Simulation summary

TaMo7 in Im-3m / PBEsol / isotropic Poisson ratio (VRH): 0.295 / longitudinal wave velocity of the polycrystalline aggregate: 6.265 km/s / polycrystalline transverse sound velocity: 3.379 km/s / ΘD (elastic): 449.6 K
Cu1 Pt6 Sb1 in Fm-3m, #225 / PBEsol / isotropic Poisson ratio (VRH): 0.378 / longitudinal wave velocity of the polycrystalline aggregate: 4.191 km/s / polycrystalline transverse sound velocity: 1.859 km/s / ΘD (elastic): 251.9 K
half-Heusler TiIrSb / r2SCAN / isotropic Poisson ratio (VRH): 0.318 / longitudinal wave velocity of the polycrystalline aggregate: 5.084 km/s / polycrystalline transverse sound velocity: 2.628 km/s / ΘD (elastic): 326.7 K
Au1 La2 Si1 in Pmmm, #47 / PBEsol / isotropic Poisson ratio (VRH): 0.362 / longitudinal wave velocity of the polycrystalline aggregate: 3.429 km/s / polycrystalline transverse sound velocity: 1.592 km/s / ΘD (elastic): 183.0 K